Computed values

Crystal & Space group & Case & Method & Remark & Result \\
\hline
MoSi2 & I4/mmm & free-standing 0.59 nm thick (101) film, 6 atomic layers, both faces Si-terminated and cut 0.99 Å above the next Mo layer, with 7.4 N atoms/nm² adsorbed in an ordered layer on the top face & r2SCAN & partly reconstructed from the ideal cut; magnetic here, unlike the bulk, perhaps spuriously; functionals differ widely on its moments & Fermi-level DOS normalized per conductor atom 0.417 states/(eV atom) \\
Co interstitial in a-ZrO$_{2}$ & - & defect charge +2, ensemble average over cells & PBEsol on r2SCAN geometries & not checked against measurements; a learned potential made the glass; an electronic state is unsure; a lower path may be missing & migration barrier over 10 Å from the lowest-energy site 2.39 eV \\
EtOH adsorbed on AlN(10-10), with one OH on each top Al and one H on each top N & - & coverage 1.08 per nm², intact & rev-vdW-DF2//r2SCAN+rVV10 & not checked against measurements; the surface is metastable, as it has a lower form & binding energy to the surface (negative if bound) -0.65 eV \\
a-In-Zn-O (cation ratio In:Zn = 1:3) & - & Zn atom (neighbours O at 2.03, 2.04, 2.18 and 2.44 Å; H at 1.63 Å; nearest metal Zn at 3.00 Å; 1.63 Å from the defect) at two interstitial H from a split H2 (charge 0; as one H on metal and a hydroxyl; the metals nearest to either H are Zn at 1.6 Å, Zn at 2.3 Å, Zn at 2.4 Å, Zn at 2.4 Å and Zn at 2.6 Å) & r2SCAN & such values missed their lab check; a learned potential made the glass & ⁶⁷Zn quadrupolar coupling constant C_Q -26.2 MHz; η$_{Q}$ 0.86 \\
a-In-Ga-O (cation ratio In:Ga = 1:5) & - & O atom (neighbours Ga at 1.91 Å (which has 5 O), In at 2.12 Å (6 O), In at 2.13 Å (5 O); 2.78 Å from the defect) at an O vacancy (charge 0; the missing O was bonded to 1 In and 2 Ga; nearest metals In at 1.5 Å, Ga at 1.8 Å, Ga at 2.5 Å, Ga at 3.4 Å and Ga at 3.7 Å) & r2SCAN with a full core hole & such values missed their lab check; a learned potential made the glass & ΔE$_{onset}$ (O K-edge XAS, relative to the same atom without the defect) -0.61 eV; defect-induced shift of the same atom's O K-edge absorption centroid 0.39 eV \\
hydroxylated monoclinic ($\bar{1}$11) HfO$_{2}$ with surface densities of 2.3 × 10¹⁴ cm⁻² terminal OH, 2.3 × 10¹⁴ cm⁻² bridging OH and 2.3 × 10¹⁴ cm⁻² H$_{2}$O & - & surface O atom (bonded to O and 3 Hf; 2.5 Å below the adsorbate-free surface's top heavy atom; one of 2 alike) beside reacted XeF2 (split into Xe (with no bond to the surface) and 2 × F (on Hf)), adsorption density 0.76 nm⁻² & HSE06 ΔSCF on r2SCAN+rVV10 geometries & its lab check passed, but had no case like this; other products may be lower; less sure, as electrons probably drifted into a level that the hole pulls down & O 1s core ionization energy (relative to the vacuum level of the surface with no adsorbate, calibrated using one experimental peak) 537.34 eV; XPS chemical shift of O 1s from the substrate component 2.62 eV \\
AlClF$_{2}$ adsorbed on Al-terminated D023-ZrAl$_{3}$(110) & - & - & rev-vdW-DF2 & - & zero-point energy change on adsorption (ΔZPE) 0.01 eV; q$_{Bader}$(ads) -1.23 e; work-function difference between the surface with and without the adsorbate, one adsorbate per 1.47 nm² 0.50 eV; highest harmonic wavenumber of the adsorbate 513 cm⁻¹ \\
Si-terminated TaSi$_{2}$(10$\bar{1}$2) with F at the transition state for inward diffusion & - & F adlayer at 9.8 atoms nm⁻², 10 per cell, its weakest-bound atom between the most stable site no deeper than 2.15 Å and the most stable site 2.15–4.3 Å deep, other adatoms left on the surface & rev-vdW-DF2 & the layer reconstructs the surface, and other reconstructions may be lower; the saddle leads to a state with a displaced host atom & vertical position of F above the clean surface's outermost atoms -2.65 angstrom; closest fluorine–tantalum contact distance 2.24 angstrom; closest fluorine–silicon contact distance 2.29 angstrom; distance from F to its nearest F neighbor in the adlayer 5.17 angstrom; Bader charge on F -0.80 e \\
molybdenum nitride MoN & Pnma & V_Mo–S complex & r2SCAN+rVV10 on rescaled r2SCAN geometries & not checked against measurements; the small cell strains the interstitial, raising its energy & log10 of the vacancy concentration per host atom required to trap 50% of the S at 100 °C -20.2; log10 of the vacancy concentration per host atom required to trap 50% of the S at 400 °C -11.2; log10 of the vacancy concentration per host atom required to trap 50% of the S at 800 °C -7.0 \\
clean Ge(100)-p(2×2) with buckled dimers & - & C atom (bonded to 2 H, C and Al; one of 3 alike) of intact adsorbed AlEt3, adsorption density 0.78 nm⁻² & r2SCAN+rVV10 & at best metastable, as a reacted form is lower & d_C-H 1.10 angstrom; C–C bond length 1.53 angstrom; d_C-Al 2.00 angstrom; height relative to the topmost heavy atom of the surface before adsorption 2.5 angstrom \\
clean Ir(111) & - & surface Ir atom (bonded to 9 Ir, and to Cl of the adsorbate; 0.1 Å above the adsorbate-free surface's top heavy atom; one of 4 alike) beside intact adsorbed WCl6, adsorption density 0.98 nm⁻² & r2SCAN+rVV10 & at best metastable, as a reacted form is lower & shortest Ir–Ir bond length 2.69 angstrom; maximum Ir–Ir bond length 2.77 angstrom; r(Ir_surf–Cl_ads) 2.42 angstrom \\
extra H₂O molecule, whole or dissociated into two OH groups, in amorphous Ga-Zn oxide (Ga:Zn = 2:1) & - & at a site beside a void where it rests at charge 0 as a whole molecule, with O bonded to Zn at 2.05 Å & HSE06 (relaxed in HSE06) & a learned potential made the glass; not checked against measurements, and a related check on crystals missed; one site in one model & energy change on splitting the molecule into two hydroxyl groups 0.22 eV \\
glassy Ga$_{2}$O$_{3}$ & - & Ga atom (bonded to 4 O at 1.79 to 1.88 Å), defect-free quenched configuration #5 & HSE06 on r2SCAN geometries & such values missed their lab check; a learned potential made the glass; the sign means little, as η is near 1 & ⁷¹Ga quadrupole coupling C_Q (eQV_zz/h) -22.2 MHz \\
α-quartz SiO$_{2}$ & - & silver-on-silicon substitution, net magnetization 1 μB (q = -2), 0 μB (q = -3), metastable geometry for q = -2 & HSE06 & an unsure charge correction; such values missed their lab check & relaxation energy in charge state -2, from the equilibrium geometry of charge state -3 1.54 eV; relaxation energy in charge state -3, from the equilibrium geometry of charge state -2 1.40 eV \\
glassy In$_{2}$O$_{3}$ & - & In atom (neighbours O at 2.05, 2.08, 2.12 and 2.33 Å; nearest metal In at 3.26 Å; 2.1 Å from the defect) with the most spin in its sphere at an O vacancy with one H 3.3 Å away (charge 0; as H on metal; the missing O was bonded to 3 In; the metals nearest to the vacant site are In at 1.6 Å, In at 2.1 Å, In at 2.4 Å, In at 3.1 Å and In at 3.8 Å) & HSE06 on r2SCAN geometries & a learned potential made the glass; this form is never the stable one in HSE06 & site-projected s spin magnetisation (PAW sphere) 0.062 electrons; on-site p spin magnetisation within the PAW radius 0.058 electrons; l = 2 spin population in the atom's PAW augmentation sphere 0.009 electrons \\
3C-SiC & F-43m & Cu on Si's site, 3C polytype, charge 0, spin 3/2, about Td symmetry, nucleus: Cu with 4 C at 2.01 Å, part of the defect and with the most spin & HSE06 & transition-metal guests' couplings missed their lab check; much of the isotropic part may be the PAW potential's error; the orbital term is left out, and may be large & copper-63 hyperfine interaction along the principal axis of weakest coupling -162 MHz; ⁶³Cu principal hyperfine coupling constant (intermediate in magnitude) -162 MHz; largest-magnitude principal value of the ⁶³Cu hyperfine tensor -162 MHz; ⁶³Cu Fermi contact term due to core polarisation -41.5 MHz \\